First-principles data

r²SCAN predicts that a Sc5IrZn4(101) slab (space group P4/mmm) (12.8 Å film) has a mean distance to the closest neighbouring atom of 2.778 Å, a slab thickness between the outermost nuclei of 12.38 Å and a minimum distance between any two atoms of 2.564 Å.

PBEsol gives neutral interstitial magnesium in SrMg4AgZn2 (space group R-3m) (32-atom cell, from the pure elements) a defect formation energy of 0.5 eV.

PBEsol predicts that an oxygen substitutional on nitrogen (next to 3 Ta and 3 V) in ordered Ta0.5Nb0.5VN2 (space group P-6m2) (1 in 16) has a substitution energy E_sub of -0.9 eV.

HSE06 gives a neutral Ru vacancy (next to 1 Ag, 7 Al, 2 Co and 4 Ru) in Ru3CoAgAl5 (space group Cm) (30-atom cell, from the pure elements) (remark: doubtful: it includes the strain energy of another functional's geometry) a defect formation energy of 2.8 eV.

HSE06 predicts that a V7Ge(100) slab (space group I4/mmm) (10.5 Å film) has a N(E) within ~0.2 eV of EF of 0.821 states/eV per atom.

HSE06 gives Zr3Hf2TiPd6 (space group Cmmm) a mean atomic volume of 18 A^3/atom.

BEEF-vdW gives a niobium substitutional on zirconium (next to 4 S and 2 Se) in ZrSSe (space group Pm) (1 in 8) (remark: doubtful) a substitution energy E_sub of 2.1 eV.

r²SCAN predicts that GaBi3 (space group Pm-3m) has a computed energy band gap of 0.0 eV.